First-principles data

| formula | symmetry | case | method | remark | result |
|---|---|---|---|---|---|
| B1 ZrN | - | uniaxial strain ε = -1.6% along [110] | DFT-LDA | - | near-Fermi-level density of states (DOS, window half-width ≈ 0.2 eV) 0.321 states/eV per atom; Fermi-surface average of vF 10.30 10⁵ m/s |
| Zr2WHfSi4 | #6 | - | SCAN | - | near-Fermi-level density of states (DOS, window half-width ≈ 0.2 eV) 0.433 states/eV per atom |
| δ′-NbN | P63/mmc | started as NiAs type | WC | - | near-Fermi-level density of states (DOS, window half-width ≈ 0.2 eV) 0.311 states/eV per atom; Fermi-surface average of vF 4.045 10⁵ m/s |
| CoNiB | #46 | -0.8% isotropic strain within the (001) plane | GGA-PBEsol | - | near-Fermi-level density of states (DOS, window half-width ≈ 0.2 eV) 0.988 states/eV per atom; spin polarization near EF -21.23 %; largest on-site spin moment 0.219 μ_B; strain energy 1.472 meV per atom; average of the two in-plane principal stresses (tension taken as positive) -3.549 GPa |
| WN | I4/mmm | -1.2% biaxial strain in the (001) plane | LAK | - | near-Fermi-level density of states (DOS, window half-width ≈ 0.2 eV) 0.318 states/eV per atom |
| ThOs2B2 | #70 | - | r²SCAN | - | near-Fermi-level density of states (DOS, window half-width ≈ 0.2 eV) 0.281 states/eV per atom |
| Ti2NbMoN4 | #156 | uniaxial strain ε = -0.5% along [1-100] | TPSS | - | near-Fermi-level density of states (DOS, window half-width ≈ 0.2 eV) 0.635 states/eV per atom |
| BaReO3 | #186 | -2% isotropic strain within the (0001) plane | GGA-PBE | - | near-Fermi-level density of states (DOS, window half-width ≈ 0.2 eV) 0.456 states/eV per atom |
| GaVS2Se2 | #115 | -3% isotropic strain within the (001) plane | PBE+D3(BJ) | - | near-Fermi-level density of states (DOS, window half-width ≈ 0.2 eV) 0.465 states/eV per atom; spin polarization near EF 64.05 %; largest on-site spin moment 1.031 μ_B; strain energy 10.28 meV per atom; average of the two in-plane principal stresses (tension taken as positive) -2.301 GPa |
| Ti2NbTa2C5 | #160 | uniaxial strain ε = -1% along [0001] | GGA-PBEsol | - | near-Fermi-level density of states (DOS, window half-width ≈ 0.2 eV) 0.320 states/eV per atom; strain energy 1.593 meV per atom; uniaxial stress (+ tensile, − compressive) -4.709 GPa |
| Pd2Ge | #194 | - | GGA-PBEsol | - | near-Fermi-level density of states (DOS, window half-width ≈ 0.2 eV) 0.530 states/eV per atom |
| Ag3Sb | #59 | - | GGA-PBE | - | near-Fermi-level density of states (DOS, window half-width ≈ 0.2 eV) 0.226 states/eV per atom |
| TaWMo | #42 | uniaxial strain ε = -3% along [100] | GGA-PBE | - | near-Fermi-level density of states (DOS, window half-width ≈ 0.2 eV) 0.482 states/eV per atom; Fermi-surface average of vF 7.645 10⁵ m/s; strain energy 16.95 meV per atom; uniaxial stress (+ tensile, − compressive) -10.58 GPa |
| LiPd7 | Fm-3m | - | DFT-LDA | doubtful | near-Fermi-level density of states (DOS, window half-width ≈ 0.2 eV) 1.321 states/eV per atom |
| TiNbCo4 | #216 | - | GGA-PBEsol | - | near-Fermi-level density of states (DOS, window half-width ≈ 0.2 eV) 1.393 states/eV per atom; spin polarization near EF -7.12 %; largest on-site spin moment 0.364 μ_B |
| WGeSi | #107 | - | GGA-PBE | - | near-Fermi-level density of states (DOS, window half-width ≈ 0.2 eV) 0.178 states/eV per atom; Fermi-surface average of vF 4.717 10⁵ m/s; Voigt–Reuss–Hill shear modulus 155.0 GPa; Young's modulus E in the Hill approximation 367.0 GPa; second-order elastic constant C11 357.7 GPa; second-order elastic constant C12 122.3 GPa |
| V4Zn5 | #139 | -0.8% isotropic strain within the (001) plane | DFT-LDA | - | near-Fermi-level density of states (DOS, window half-width ≈ 0.2 eV) 0.677 states/eV per atom; strain energy 0.832 meV per atom; average of the two in-plane principal stresses (tension taken as positive) -1.079 GPa |
| WCoPtNi | Pmmm | -0.8% biaxial strain in the (001) plane | GGA-PBEsol | - | near-Fermi-level density of states (DOS, window half-width ≈ 0.2 eV) 1.296 states/eV per atom; Fermi-surface average of vF 2.276 10⁵ m/s; strain energy 2.160 meV per atom; average of the two in-plane principal stresses (tension taken as positive) -3.485 GPa |
| NiCuAl | F-43m | on the lattice of RuCuAl | DFT-LDA | - | near-Fermi-level density of states (DOS, window half-width ≈ 0.2 eV) 0.545 states/eV per atom; Fermi-surface average of vF 7.060 10⁵ m/s; largest on-site spin moment 0.000 μ_B |
| ZrTaNb2N4 | #187 | uniaxial strain ε = +1.5% along [0001] | r²SCAN | - | near-Fermi-level density of states (DOS, window half-width ≈ 0.2 eV) 0.219 states/eV per atom; strain energy 4.334 meV per atom; uniaxial stress (+ tensile, − compressive) 8.570 GPa |
| ordered MnP0.5As0.5 | #31 | +3% isotropic strain within the (001) plane | GGA-PBEsol | doubtful: the average over energy may be far from the value at the Fermi level itself, and can even change the other way | near-Fermi-level density of states (DOS, window half-width ≈ 0.2 eV) 0.567 states/eV per atom |
| B2NP | P-3m1 | - | LDA (VWN) | - | near-Fermi-level density of states (DOS, window half-width ≈ 0.2 eV) 0.288 states/eV per atom; Fermi-surface average of vF 9.678 10⁵ m/s |
| RuCr2MoN4 | Pmm2 | - | PW91 | - | near-Fermi-level density of states (DOS, window half-width ≈ 0.2 eV) 0.611 states/eV per atom |
| PtPdGe2 | #26 | uniaxial strain ε = +3% along [001] | GGA-PBEsol | - | near-Fermi-level density of states (DOS, window half-width ≈ 0.2 eV) 0.269 states/eV per atom; strain energy 4.842 meV per atom; uniaxial stress (+ tensile, − compressive) 3.313 GPa |